Computed values

formula & symmetry & case & functional & remark & result \\
\hline
AlZn$_{2}$Rh$_{4}$Hf & P4/mmm & - & r²SCAN & - & resistivity rise at 300 K 0.37 % per K; resistivity at 77 K 1.1 μΩ cm; resistivity of 8nm wire along best of three axes at 300 K 18 μΩ cm; current weighted mean free path at 300 K 31 nm; Drude lifetime at 300 K 39 fs; electronic thermal conductivity by Wiedemann Franz at 300 K 95 W/(m K) \\
AsPO5 & P212121 & - & r²SCAN & - & mean linear thermal expansion (1000 K) 7.9 ppm/K \\
Ag$_{2}$GeS$_{3}$ & Cmc2$_{1}$ & free carriers (electrons) & r²SCAN + spin-orbit coupling & - & highest power factor over relaxation time (300 K) 1.7 ×10¹⁰ W/(m K² s); highest power factor over relaxation time (600 K) 4.5 ×10¹⁰ W/(m K² s); highest power factor over relaxation time (900 K) 7.7 ×10¹⁰ W/(m K² s) \\
Al$_{5}$C$_{3}$N & P6$_{3}$mc & - & r²SCAN & - & highest mode slope 5.5 cm-1/GPa; highest mode Gruneisen parameter 1.09; least Gruneisen parameter of modes from 50 cm-1 -0.2; bulk modulus 176 GPa \\
Ba3Rh2ZrO9 & P63/mmc & - & r²SCAN & without LO-TO splitting & highest zone-center phonon frequency 788 cm⁻¹ \\
SrNb2V2O11 & Cm & electrons & HSE06 + spin-orbit coupling & - & Seebeck coefficient at 600 K (doping 1e+18 per cm³) -679 μV/K; Seebeck coefficient at 600 K (doping 1e+19 per cm³) -482 μV/K; Seebeck coefficient at 600 K (doping 1e+20 per cm³) -293 μV/K; Seebeck coefficient at 600 K (doping 1e+21 per cm³) -148 μV/K \\
Sr2Mg2As3 & C2/m & electrons & r²SCAN + spin-orbit coupling & The undoped crystal's own electrons and holes change the coefficient by 10 μV/K or more up to 10¹⁸ per cm³ at 600 K and up to 10¹⁹ at 900 K, and the second set's often at heavier doping and lower temperature too. Those values hang on the gap, and on giving electrons and holes the same relaxation time. r2SCAN usually makes a gap too narrow. HSE06 gives these bands a gap of 1.00 eV & highest power factor over relaxation time (300 K) 7.8 ×10¹⁰ W/(m K² s); highest power factor over relaxation time (600 K) 12 ×10¹⁰ W/(m K² s); highest power factor over relaxation time (900 K) 14 ×10¹⁰ W/(m K² s) \\
antiperovskite InSc$_{3}$N & - & at T = 600 K & r²SCAN & metallic, and in good metals electrons carry most of the heat; by r2SCAN, their part is 34 W/(m K) at 300 K; the lattice part leaves out scattering by electrons, so may be too high & lattice thermal conductivity 7.5 W/(m K); isotopically pure lattice thermal conductivity 7.5 W/(m K); lattice thermal conductivity in 100 nm grains 5.5 W/(m K); lattice thermal diffusivity 3.3 mm²/s; isochoric heat capacity 2.26 MJ/(m³ K); heat capacity weighted anharmonic linewidth percent of frequency 1.5 \\
AuLa$_{3}$GeS$_{7}$ & P6$_{3}$ & - & r²SCAN & - & highest polar longitudinal frequency 424 cm-1 \\
TlBi3F10 & Fm-3m & - & r²SCAN & - & mean on site force constant (Tl) 26 N/m; mean on site force constant (Bi) 199 N/m; mean on site force constant (F) 65 N/m \\
PdLaKO$_{3}$ & C2/m & - & r²SCAN + spin-orbit coupling & The undoped crystal's own electrons and holes change the coefficient by 10 μV/K or more up to 10¹⁹ per cm³ at 600 K and up to 10²⁰ at 900 K, and the second set's often at heavier doping and lower temperature too. Those values, of which some even have their sign reversed, hang on the gap, and on giving electrons and holes the same relaxation time. r2SCAN usually makes a gap too narrow. HSE06 gives these bands a gap of 2.19 eV & undoped Seebeck coefficient (best conducting, 600 K) -501 μV/K; undoped Seebeck coefficient (best conducting, 900 K) -360 μV/K; undoped Seebeck coefficient (second, 600 K) -600 μV/K; undoped Seebeck coefficient (second, 900 K) -412 μV/K; undoped Seebeck coefficient (third, 600 K) 382 μV/K; undoped Seebeck coefficient (third, 900 K) 157 μV/K \\
BaSi$_{6}$N$_{8}$ & Imm2 & - & r²SCAN & - & refractive indices for light polarised (along a) 2.080; refractive indices for light polarised (along b) 2.102; refractive indices for light polarised (along c) 2.130 \\